Calculated properties

* orthorhombic NaAuSe [Cmme]: r2SCAN+rVV10 density 6.48 g/cm³, energy above competing phases 31 meV/atom, cohesive energy 3.21 eV/atom
* orthorhombic Cs2Te5 [Cmcm]: r2SCAN+rVV10 density 5.14 g/cm³, energy above competing phases -16 meV/atom, cohesive energy 2.70 eV/atom
* RbGeCl3 [R3c]: r2SCAN density 2.81 g/cm³, cohesive energy 3.19 eV/atom
* orthorhombic CsKAs3 [Fmmm]: r2SCAN density 3.62 g/cm³, energy above competing phases 6 meV/atom, cohesive energy 2.59 eV/atom
* tetragonal FeIr8 [I4/mmm]: r2SCAN density 21.03 g/cm³, energy above competing phases 33 meV/atom, cohesive energy 6.88 eV/atom, states at Fermi level 0.84 per eV per atom
* HP-Bi2O3: r2SCAN density 9.64 g/cm³, energy above competing phases 35 meV/atom, cohesive energy 3.87 eV/atom [measured: Bi2O3 (P21/c): cohesive energy 1735.6 kJ/mol (298 K, enthalpy of atomisation at 298.15 K); Bi2O3 (α (bismite), P21/c): density 9.371 g/cm³ (X-ray)]
* KLi2Cu3As2 [R-3m]: r2SCAN+rVV10 density 4.64 g/cm³, energy above competing phases 59 meV/atom, cohesive energy 3.23 eV/atom, states at Fermi level 0.25 per eV per atom
* tetragonal Mg2Hg2Zn [P4/m]: r2SCAN density 8.75 g/cm³, cohesive energy 1.27 eV/atom, states at Fermi level 0.297 per eV per atom
* Ag2CeBr6 [P-31m]: r2SCAN+rVV10 density 5.26 g/cm³, energy above competing phases 0 meV/atom, cohesive energy 3.35 eV/atom
* tetragonal CaCd2Ge2 [I4/mmm]: r2SCAN density 5.95 g/cm³, energy above competing phases 64 meV/atom, cohesive energy 2.68 eV/atom, states at Fermi level 0.38 per eV per atom
* tetragonal LiTaPt2 [I4/mmm]: r2SCAN density 16.23 g/cm³, energy above competing phases 21 meV/atom, cohesive energy 5.92 eV/atom, states at Fermi level 0.13 per eV per atom
* tetragonal AcCuSb2 [I4/mmm]: r2SCAN+rVV10 density 8.36 g/cm³, energy above competing phases -6 meV/atom, cohesive energy 4.19 eV/atom, states at Fermi level 0.33 per eV per atom